PBE+D3(BJ) run on MoSeS (space group P-3m1, no. 164), +3.6% biaxial strain in the (0001) plane, other dimensions held (remark: doubtful) finished: average high-frequency dielectric constant = 13.98, direction-averaged n(0) = 3.739
r2SCAN run on perovskite ZrBaS3 (space group Pnma, no. 62) (remark: doubtful) finished: average high-frequency dielectric constant = 6.614, direction-averaged n(0) = 2.572
PBE run on A-type La2O3, -4.5% biaxial strain in the (11-20) plane finished: average high-frequency dielectric constant = 4.948, direction-averaged n(0) = 2.224; vs measured: unstrained La2O3 (P-3m1): electronic permittivity = 4 (refractive index squared), refractive index = 2.03 (at 589 nm)
PBEsol run on Zn2CaP2 (space group P-3m1, no. 164) (remark: doubtful) finished: average high-frequency dielectric constant = 11.37, direction-averaged n(0) = 3.372